Simulation summary

Crystal, System, Method, Remark, Result
splitting of the Ge-Ge bond by aqueous F⁻ in the GeF3-GeH3 cluster representing germanium, "3 additional explicit water molecules, 1 M etchant, associative mechanism", r2SCAN-D4/SMD//B3LYP-D4, this method missed its lab check; the change with temperature is unreliable; ωB97M-V's barriers for Ge and SiGe are far above those from measured etch rates, lg(k/s⁻¹) per bond from Eyring theory at 80 °C and c(etchant) = 1 mol/L -6.3
"aqueous oxidation of the Si-Si bond of SiF-Si at a corner of a ten-atom cage cut from silicon and capped with H, as on a (111) face (a cluster model of silicon) by peracetic acid", "1 M etchant, +3 explicit H2O, multi-step oxidation", LC-ωPBE-D3(BJ)/SMD//B3LYP-D4, this method missed its lab check; the change with temperature is unreliable, lg(k/s⁻¹) per bond from Eyring theory at 80 °C and c(etchant) = 1 mol/L -4.1
F⁻-promoted hydrolytic cleavage of the Si–N bond of Si(OH)3-NHSiH3 (a cluster representing silicon nitride) in water, "extra explicit H2O: 3, etchant: 1 mol/L, pathway: direct, no adduct", r2SCAN-D4/SMD//B3LYP-D4, this method missed its lab check; the change with temperature is unreliable; ωB97M-V's Si-N barriers are far below those from measured etch rates, lg(k/s⁻¹) per bond from Eyring theory at 80 °C and c(etchant) = 1 mol/L 1.4
the aqueous cleavage of the Si-N bond of Si(NHSiH3)2F-NHSiH3 (a cluster model of silicon nitride) by HO2⁻ (keeping its O-O bond), "3 further explicit waters, etchant at 1 mol/L, associative path", r2SCAN-D4/SMD//B3LYP-D4, this method missed its lab check; the change with temperature is unreliable; ωB97M-V's Si-N barriers are far below those from measured etch rates, lg(k/s⁻¹) per bond from Eyring theory at 80 °C and c(etchant) = 1 mol/L 7.3
aqueous cleavage of the Si-O bond of Si(OPO(OH)2)(OSiH3)2-OSiH3 (a cluster model of SiO2) by HF2⁻, "3 additional explicit water molecules, 1 M etchant, associative mechanism", ωB97M-V/C-PCM//B3LYP-D4, this method missed its lab check; the change with temperature is unreliable, lg(k/s⁻¹) per bond from Eyring theory at 80 °C and c(etchant) = 1 mol/L 8.2
reaction in which H2O2 oxidises the Ge–Ge bond of the germanium model fragment Ge(OH)3-GeH3 in an aqueous medium, "1 M etchant, +3 explicit H2O, multi-step oxidation", r2SCAN-D4/SMD//B3LYP-D4, this method missed its lab check; the change with temperature is unreliable; ωB97M-V's barriers for Ge and SiGe are far above those from measured etch rates, lg(k/s⁻¹) per bond from Eyring theory at 80 °C and c(etchant) = 1 mol/L 0.1
"Si nitride Si-N bond cleavage by OH⁻ (Si(NHSiH3)2(OH)-NHSiH3 cluster, aqueous phase)", "3 additional explicit water molecules, 1 M etchant, associative mechanism", LC-ωPBE-D3(BJ)/SMD//B3LYP-D4, this method missed its lab check; the change with temperature is unreliable; ωB97M-V's Si-N barriers are far below those from measured etch rates, lg(k/s⁻¹) per bond from Eyring theory at 80 °C and c(etchant) = 1 mol/L 2.6
"Sc(OH)2(H2O)–OSc(OH)2(H2O) + H2O (aqueous Sc–O cleavage, Sc2O3 cluster model)", "hydrolysis in pure H₂O, 3 explicit waters in addition to the reactants", PBE0-D3(BJ)/SMD//B3LYP-D4, "this method missed its lab check; the change with temperature is unreliable; the metal has fewer neighbors than in many solids, so may react far more easily than its film; the metal may hold too few waters; ωB97M-V's barriers on metals are below measured ones; forms with a further bridge, which can be much lower, were left out", log10 of the Eyring rate constant per bond (s⁻¹) in pure water at 80 °C 7.6; log10 of the Eyring rate constant per bond (s⁻¹) in pure water at 160 °C 8.4
oxidative attack by peroxyacetic acid on the Si–H bond of SiH3-H in aqueous medium, "extra explicit H2O: 3, etchant: 1 mol/L, mechanism: one-step oxidation", LC-ωPBE-D3(BJ)/SMD//B3LYP-D4, this method missed its lab check; the change with temperature is unreliable, lg(k/s⁻¹) per bond from Eyring theory at 80 °C and c(etchant) = 1 mol/L -10.8
oxidative reaction of CH3C(O)OOH with the Ge–Ge linkage of GeH(GeH3)(OH)–GeH3 (a molecular model of germanium) in aqueous medium, "1 M etchant, +3 explicit H2O, multi-step oxidation", ωB97M-V/C-PCM//B3LYP-D4, "this method missed its lab check; the change with temperature is unreliable; probably too high, as this functional overestimates saddles with a long O-O bond; ωB97M-V's barriers for Ge and SiGe are far above those from measured etch rates", lg(k/s⁻¹) per bond from Eyring theory at 80 °C and c(etchant) = 1 mol/L -5.6
aqueous cleavage of the Ge-S bond of Ge(OH)3-SGeH3 (a cluster model of sulfur-passivated germanium) by HF, "3 additional explicit water molecules, 1 M etchant, associative mechanism", ωB97M-V/C-PCM//B3LYP-D4, this method missed its lab check; the change with temperature is unreliable; a lower path may exist, lg(k/s⁻¹) per bond from Eyring theory at 80 °C and c(etchant) = 1 mol/L 0.6
the aqueous cleavage of the Sn-O bond of Sn(CH3)(OH)2-OSn(OH)2CH3 (a cluster model of a tin-oxo resist) by HF2⁻ with NH4⁺, "3 further explicit waters, etchant at 1 mol/L, its parts already together, a path on which the metal first binds the new group", ωB97M-V/C-PCM//B3LYP-D4, "this method missed its lab check; the change with temperature is unreliable; the metal has fewer neighbors than in many solids, so may react far more easily than its film; the metal may hold too few waters; ωB97M-V's barriers on metals are below measured ones; forms with a further bridge, which can be much lower, were left out", log10 of the Eyring rate constant per bond (s⁻¹) at 80 °C and 1 M preassociated etchant 6.3
Ge-O bond breaking by HF(aq) in GeO2 modeled as a Ge(OH)F2-OGe(OH)3 cluster, "3 additional explicit water molecules, 1 M etchant, associative mechanism", r2SCAN-D4/SMD//B3LYP-D4, this method missed its lab check; the change with temperature is unreliable, lg(k/s⁻¹) per bond from Eyring theory at 80 °C and c(etchant) = 1 mol/L 7.0
aqueous-phase scission by HF of the Ga–N linkage in the [Ga(OH)3–NH2]⁻ cluster representing GaN in basic solution, "3 extra explicit H2O, [etchant] = 1 M, incoming ligand coordinates to the metal first", PBE0-D3(BJ)/SMD//B3LYP-D4, "this method missed its lab check; the change with temperature is unreliable; the metal has fewer neighbors than in many solids, so may react far more easily than its film; the metal may hold too few waters; ωB97M-V's barriers on metals are below measured ones", lg(k/s⁻¹) per bond from Eyring theory at 80 °C and c(etchant) = 1 mol/L 10.4
aqueous-phase Si–N bond cleavage by H2O in the silicon nitride model cluster Si(NHSiH3)F2-NHSiH3, "pure water, 3 explicit water molecules added, via the associative pathway", r2SCAN-D4/SMD//B3LYP-D4, this method missed its lab check; the change with temperature is unreliable; ωB97M-V's Si-N barriers are far below those from measured etch rates, log10 of the Eyring rate constant per bond (s⁻¹) in pure water at 80 °C 7.0; log10 of the Eyring rate constant per bond (s⁻¹) in pure water at 160 °C 6.6
splitting of the silicon model compound Si(SiH3)F2-SiH3 at the Si-Si bond by HCl in water, "with 3 extra water molecules treated explicitly, 1 mol L⁻¹ preassembled etchant, via an associative pathway", DLPNO-CCSD(T)/CBS//B3LYP-D4 plus ωB97M-V/SMD solvation, this method missed its lab check; the change with temperature is unreliable, log10 of the Eyring rate constant per bond (s⁻¹) at 80 °C and 1 M preassociated etchant -6.9